Simulation summary

PBEsol run on HfCdAu₂Se₂Te₂ (space group Fmm2, no. 42) (remark: doubtful) finished: mean electronic relative permittivity = 12.46, long-wavelength refractive index (mean over directions) = 3.530
r2SCAN+D3(BJ) run on MgZn3Se4 (space group P-4m2), on the lattice of MgZn3S4 finished: mean electronic relative permittivity = 5.768, long-wavelength refractive index (mean over directions) = 2.402, birefringence (extraordinary less ordinary index) = -0.028
r2SCAN run on PbS (space group P21/m), at 6 GPa (remark: doubtful) finished: mean electronic relative permittivity = 11.36, long-wavelength refractive index (mean over directions) = 3.371; vs measured: PbS (Fm-3m) at ambient pressure: refractive index 4.1; PbS (cubic, Fm-3m) at ambient pressure: electronic permittivity 17.2
r2SCAN run on ordered Mg₀.₆Zn₀.₄Te (space group I4̄m2, no. 119) finished: mean electronic relative permittivity = 5.971, long-wavelength refractive index (mean over directions) = 2.444
PBEsol run on KHIBr (space group P6₃mc, no. 186) finished: mean electronic relative permittivity = 2.615, long-wavelength refractive index (mean over directions) = 1.617, birefringence (extraordinary less ordinary index) = 0.315
PBEsol run on tetragonal perovskite strontium hafnate finished: mean electronic relative permittivity = 4.485, long-wavelength refractive index (mean over directions) = 2.118, birefringence (extraordinary less ordinary index) = 0.034
PBEsol run on Cd₃Ca₂SrSe₆ (space group C2, no. 5) finished: mean electronic relative permittivity = 8.128, long-wavelength refractive index (mean over directions) = 2.851
PBEsol run on Mg2Zn2S2SeTe (space group Pm) finished: mean electronic relative permittivity = 5.824, long-wavelength refractive index (mean over directions) = 2.413